- interstitial O near the interfaces of the Si(001)/SiO$_{2}$/HfO$_{2}$ stack, 0.6 Å into the Si from interface 1, the upper (001) face of Si against SiO2, bonded to 2 Si at charge 0, bonded to 2 Si at charge -2: HSE (remark: one site in one model; the defect moves or rebonds away from this site) nearest-neighbor distance of the O atom, to Si, charge state 0 1.609 angstrom, IAO partial charge on O (charge state 0) -0.91 e